DFT results

amorphous InGaZnO4 of low density (4.75 g/cm³), Ga atom (neighbours O at 1.81, 1.83 and 1.83 Å; nearest metal In at 3.02 Å; 2.05 Å from the defect) at an O vacancy (charge +1; the missing O was bonded to 2 In, 1 Ga and 1 Zn; nearest metals Ga at 2.1 Å, In at 2.1 Å, Zn at 2.6 Å, In at 2.6 Å and Zn at 3.5 Å) / HSE06 on r2SCAN geometries (remark: a learned potential made the glass; this form is never the stable one in HSE06) / s contribution to the local spin moment in the PAW sphere 0.031 electrons / atomic p spin population (PAW sphere) 0.034 electrons / on-site d spin population (PAW sphere) 0.014 electrons